DFT results

MnWSiS6 (space group Pm); r2SCAN+rVV10; density: 4.65 g/cm^3; energy relative to competing phases: 41 meV/atom; cohesive energy (E_coh): 4.69 eV atom⁻¹
intermetallic Na3In2 (space group P4132, cubic); r²SCAN; density: 3.57 g/cm^3; energy relative to competing phases: 22 meV/atom; cohesive energy (E_coh): 1.79 eV atom⁻¹; density of states at the Fermi level: 0.41 per eV per atom
intermetallic LaAu3Zn5 (space group P4mm, tetragonal); r²SCAN; density: 10.74 g/cm^3; energy relative to competing phases: 65 meV/atom; cohesive energy (E_coh): 2.80 eV atom⁻¹; density of states at the Fermi level: 0.36 per eV per atom
Co6Mn4CrVB6 (space group Pm, monoclinic); r²SCAN; density: 7.35 g/cm^3; energy relative to competing phases: 12 meV/atom; cohesive energy (E_coh): 5.20 eV atom⁻¹; density of states at the Fermi level: 0.35 per eV per atom
Ta (space group Fm-3m, cubic); r²SCAN; density: 16.13 g/cm^3; cohesive energy (E_coh): 7.71 eV atom⁻¹; density of states at the Fermi level: 1.087 per eV per atom; vs measured: Ta (Im-3m): density = 16.6 g/cm³ (bulk), cohesive energy = 780.5 kJ/mol
magnesium silver antimonide (Mg3AgSb3) (space group P3m1, trigonal); r2SCAN+rVV10; density: 5.20 g/cm^3; energy relative to competing phases: 29 meV/atom; cohesive energy (E_coh): 2.75 eV atom⁻¹; density of states at the Fermi level: 0.10 per eV per atom
TlMoAsS (space group R3m, rhombohedral); r2SCAN+rVV10; density: 8.30 g/cm^3; energy relative to competing phases: 53 meV/atom; cohesive energy (E_coh): 4.06 eV atom⁻¹; density of states at the Fermi level: 0.39 per eV per atom
intermetallic Mg8NiIn2 (space group Immm, orthorhombic); r²SCAN; density: 3.47 g/cm^3; energy relative to competing phases: 24 meV/atom; cohesive energy (E_coh): 2.19 eV atom⁻¹; density of states at the Fermi level: 0.37 per eV per atom
Ge2TeS6 (space group C2, monoclinic); r2SCAN+rVV10; density: 3.20 g/cm^3; energy relative to competing phases: 36 meV/atom; cohesive energy (E_coh): 3.46 eV atom⁻¹
strontium gallium silicide (Sr2Ga3Si4) (space group Cmc21, orthorhombic); r²SCAN; density: 3.93 g/cm^3; energy relative to competing phases: 104 meV/atom; cohesive energy (E_coh): 3.72 eV atom⁻¹; density of states at the Fermi level: 0.26 per eV per atom
Co2PdBi (space group P3); r2SCAN+rVV10; density: 10.66 g/cm^3; energy relative to competing phases: 130 meV/atom; cohesive energy (E_coh): 4.27 eV atom⁻¹; density of states at the Fermi level: 0.61 per eV per atom
copper iron sulfide (Cu4FeS4) (space group I-42m, tetragonal); r²SCAN; density: 4.86 g/cm^3; energy relative to competing phases: 3 meV/atom; cohesive energy (E_coh): 3.95 eV atom⁻¹; density of states at the Fermi level: 0.30 per eV per atom
iron oxide (Fe17O24) (space group Cm, monoclinic); r2SCAN+U; density: 4.91 g/cm^3; energy relative to competing phases: 44 meV/atom
Zn5CN2 (space group C222); r2SCAN+rVV10; density: 5.70 g/cm^3; energy relative to competing phases: 44 meV/atom; cohesive energy (E_coh): 3.25 eV atom⁻¹; density of states at the Fermi level: 0.11 per eV per atom
yttrium beryllium silicide (Y2BeSi2) (space group Pmm2, orthorhombic); r²SCAN; density: 4.19 g/cm^3; energy relative to competing phases: 16 meV/atom; cohesive energy (E_coh): 5.05 eV atom⁻¹; density of states at the Fermi level: 0.39 per eV per atom
potassium silver fluoride (K3Ag5F16) (space group P422, tetragonal); r²SCAN; density: 4.25 g/cm^3; energy relative to competing phases: 10 meV/atom; cohesive energy (E_coh): 3.04 eV atom⁻¹